First-principles data

## bare Co(0001), surface Co atom (bonded to 9 Co, and to Br of the adsorbate; 0.1 Å above the adsorbate-free surface's top heavy atom; one of 6 alike) beside reacted Br2 (split into 2 × Br (on Co)), coverage 1.19 per nm²
r²SCAN+rVV10 results
remark: other products may be lower
minimum bond distance r_min(Co–Co): 2.42 Å
Co-Co bond length (max): 2.55 Å
bond length between surface Co and adsorbate Br: 2.47 Å